Computed values

Compound & Space group & Case & Theory & Quadrupole coupling eQVzz/h of ⁶⁹Ga [MHz] & Net spin on the atom (in its Voronoi cell) [electrons] \\
\hline
wurtzite GaN & P63mc & Be on Ga's site next to Mn on Ga's site, charge -1, spin 2, about Cs symmetry, nucleus: Ga with 4 N at 1.95 to 1.96 Å, 3.18 Å from the atom with the most spin & DD-PBE0 on HSE06 geometries & 2.98 & 0.002 \\